Calculated properties

* a-SiO<sub>2</sub> (4.1 OH/nm²), reaction O-H* + Ru(tmm)(CO)3 → O-Ru(CO)3(tmm·H)* (Ru(tmm)(CO)3 = tricarbonyl(trimethylenemethane)ruthenium) at a full inhibitor layer of trimethoxy(phenyl)silane (bound by SiPh(OMe)3 + H* → SiC8H11O2* + CH4O; 2.1 per nm²), 1.45 nm² periodic slab, gas held at 10 Pa: transition-state theory on HSE06-D3(BJ)//r2SCAN+rVV10 (remark: not checked against measurements; one patch of a glass that a learned potential made; the product can fall back, so it assumes a further step that takes 1 s; the slab has a lower form; with estimated vibrations) log10 of net reaction events per site per second at 150 °C, disregarding competing reactions -18.0, log10 of net reaction events per site per second at 250 °C, disregarding competing reactions -17.3, log10 of net reaction events per site per second at 350 °C, disregarding competing reactions -16.8
* OH/NH-covered β-Si<sub>3</sub>N<sub>4</sub>(0001), with 6.0 OH nm⁻² and 6.0 NH nm⁻², reaction N-H* + Mo(C6H6)2 → N-Mo(C6H6)(C6H6·H)*, 1.50 nm² periodic slab, gas held at 10 Pa: transition-state theory on optB88-vdW//r2SCAN+rVV10 (remark: r2SCAN+rVV10 missed its lab check on sticking probabilities; a higher saddle may lie on the way; a lower path may exist; a structure isn't fully relaxed; from a constrained structure, not a true saddle; its electronic state is in doubt; the path runs on past a lower product; the path was followed in a higher electronic state; the product can fall back, so it assumes a further step that takes 1 s; the saddle may be that of another motion; the slab has a lower form; with estimated vibrations) log10 of net reaction events per site per second at 150 °C, disregarding competing reactions -34.1, log10 of net reaction events per site per second at 250 °C, disregarding competing reactions -30.2, log10 of net reaction events per site per second at 350 °C, disregarding competing reactions -27.6, log10 of net reaction events per site per second at 450 °C, disregarding competing reactions -25.6
* a-Al<sub>2</sub>O<sub>3</sub> (7.2 OH/nm²), reaction C2H5O* + H2O → EtOH + OH* at a full inhibitor layer of ethanol (bound by EtOH + OH* → C2H5O* + H2O; 5.4 per nm²), 1.11 nm² periodic slab, gas held at 10 Pa: transition-state theory on HSE06-D3(BJ)//r2SCAN+rVV10 (remark: r2SCAN+rVV10 missed its lab check on layers' densities and losses; one patch of a glass that a learned potential made; the loss may only thin the layer; the reference surface relaxed to a lower form; the slab has a lower form) log10 of net reaction events per site per second at 150 °C, disregarding competing reactions -0.6, log10 of net reaction events per site per second at 250 °C, disregarding competing reactions -0.3, log10 of net reaction events per site per second at 350 °C, disregarding competing reactions -0.1, log10 of net reaction events per site per second at 450 °C, disregarding competing reactions 0.0
* bare Ru(0001), reaction HfCp(NMe2)3 → Hf(C5H5)(NMe2)2* + NMe2* (HfCp(NMe2)3 = (cyclopentadienyl)tris(dimethylamido)hafnium) at a full inhibitor layer of acetylacetone (enol) (bound by Hacac → C5H7O2* + ½ H2; 2.5 per nm²), 1.57 nm² cell, gas at 10 Pa: transition-state theory on optB88-vdW//r2SCAN+rVV10 (remark: not checked against measurements; an unconfirmed saddle; the inhibitors move aside, over an unknown barrier; with estimated vibrations) log10 of net reaction events per site per second at 150 °C, disregarding competing reactions -25.1, log10 of net reaction events per site per second at 250 °C, disregarding competing reactions -21.7, log10 of net reaction events per site per second at 350 °C, disregarding competing reactions -19.6
* bare Mo(110), reaction [C4H7O]* + Mo(NtBu)2(NMe2)2 → NMe2* + [C4H7O]Mo(NtBu)2(NMe2)* (Mo(NtBu)2(NMe2)2 = bis(tert-butylimido)bis(dimethylamido)molybdenum) at a full inhibitor layer of butanal (bound by butanal → C4H7O* + ½ H2; 5.9 per nm²), less one molecule per cell,, 1.54 nm² cell, gas at 10 Pa: transition-state theory on r2SCAN+rVV10 (remark: not checked against measurements; from a constrained structure, not a true saddle; the final products' energy is unknown; with estimated vibrations) log10 of net reaction events per site per second at 150 °C, disregarding competing reactions -65.6, log10 of net reaction events per site per second at 250 °C, disregarding competing reactions -54.3, log10 of net reaction events per site per second at 350 °C, disregarding competing reactions -46.6
* bare (110) face of tungsten, reaction Hf(NMe2)4 → C8H23HfN4* + H* (by C-H scission; Hf(NMe2)4 = tetrakis(dimethylamido)hafnium) at a full inhibitor layer of hexamethyldisilazane (bound by SiMe3(NHSiMe3) → Si2C6H18N* + ½ H2; 2.0 per nm²), less one molecule per cell,, 1.48 nm² periodic slab, gas held at 10 Pa: transition-state theory on optB88-vdW//r2SCAN+rVV10 (remark: not checked against measurements; assumes that the H is carried off; other bonds change too; with estimated vibrations) log10 of net reaction events per site per second at 150 °C, disregarding competing reactions 4.1, log10 of net reaction events per site per second at 250 °C, disregarding competing reactions 2.9, log10 of net reaction events per site per second at 350 °C, disregarding competing reactions 1.4
* bare TiN(100), reaction Mo(NtBu)2(NMe2)2 → Mo(NtBu)2(NMe2)* + NMe2* (Mo(NtBu)2(NMe2)2 = bis(tert-butylimido)bis(dimethylamido)molybdenum) at a full inhibitor layer of trimethoxy(propyl)silane (bound by Si(nPr)(OMe)3 → SiC5H13O2* + CH3O*; 1.7 per nm²), less one molecule per cell,, 1.78 nm² cell, gas at 10 Pa: transition-state theory on rev-vdW-DF2//r2SCAN+rVV10 (remark: not checked against measurements; from a constrained structure, not a true saddle; with estimated vibrations) log10 of net reaction events per site per second at 150 °C, disregarding competing reactions -20.0, log10 of net reaction events per site per second at 250 °C, disregarding competing reactions -17.6, log10 of net reaction events per site per second at 350 °C, disregarding competing reactions -15.9
* a-HfO<sub>2</sub> (6.7 OH/nm²), reaction O-H* + Hf(NMe2)4 → O-Hf(NMe2)3* + HNMe2 (Hf(NMe2)4 = tetrakis(dimethylamido)hafnium) at a full inhibitor layer of chlorotrimethylsilane (bound by SiMe3Cl + H* → SiC3H9* + HCl; 2.5 per nm²), less one molecule per cell,, 1.19 nm² periodic slab, gas held at 10 Pa: transition-state theory on ωB97M-V//r2SCAN+rVV10 (remark: not checked against measurements; from a constrained structure, not a true saddle; one patch of a glass that a learned potential made; with estimated vibrations) log10 of net reaction events per site per second at 150 °C, disregarding competing reactions 4.1, log10 of net reaction events per site per second at 250 °C, disregarding competing reactions 4.1, log10 of net reaction events per site per second at 350 °C, disregarding competing reactions 4.0
* amorphous Ta2O5 with 4.7 OH per nm², reaction HfCp2Cl2 → Hf(C5H5)2Cl* + Cl* (HfCp2Cl2 = dichlorobis(cyclopentadienyl)hafnium), 1.27 nm² cell, gas at 10 Pa: transition-state theory on rev-vdW-DF2//r2SCAN+rVV10 (remark: this method missed its lab check on sticking probabilities; one patch of a glass that a learned potential made; the product can fall back, so it assumes a further step that takes 1 s; the slab has a lower form) log10 of net reaction events per site per second at 150 °C, disregarding competing reactions -2.3, log10 of net reaction events per site per second at 250 °C, disregarding competing reactions -4.5, log10 of net reaction events per site per second at 350 °C, disregarding competing reactions -6.2, log10 of net reaction events per site per second at 450 °C, disregarding competing reactions -7.3
* hydroxylated (-111) surface of monoclinic ZrO<sub>2</sub>, with 4.5 bridging OH groups per nm², reaction [C2H3O2]* + MoO2Cl2 → Cl* + [C2H3O2]MoO2Cl* at a full inhibitor layer of acetic acid (bound by AcOH + OH* → C2H3O2* + H2O; 4.5 per nm²), less one molecule per cell,, 1.33 nm² periodic slab, gas held at 10 Pa: transition-state theory on ωB97M-V//r2SCAN+rVV10 (remark: not checked against measurements; from a constrained structure, not a true saddle; in the adsorbed product the ligand only bridges to the surface; the constraint may raise the top; the product can fall back, so it assumes a further step that takes 1 s; with estimated vibrations) log10 of net reaction events per site per second at 250 °C, disregarding competing reactions -14.3, log10 of net reaction events per site per second at 400 °C, disregarding competing reactions -11.1, log10 of net reaction events per site per second at 550 °C, disregarding competing reactions -10.1
* bare Cu(111), reaction RuO4 → RuO3* + O* at a full inhibitor layer of HCOOH (bound by HCOOH → CHO2* + ½ H2; 6.7 per nm²), 1.48 nm² cell, gas at 10 Pa: transition-state theory on r2SCAN+rVV10 (remark: not checked against measurements; a surface atom is drawn up, over an unknown barrier; an unconfirmed saddle; the inhibitors move aside, over an unknown barrier; the product can fall back, so it assumes a further step that takes 1 s; with estimated vibrations) log10 of net reaction events per site per second at 150 °C, disregarding competing reactions -8.1, log10 of net reaction events per site per second at 250 °C, disregarding competing reactions -6.4, log10 of net reaction events per site per second at 350 °C, disregarding competing reactions -5.5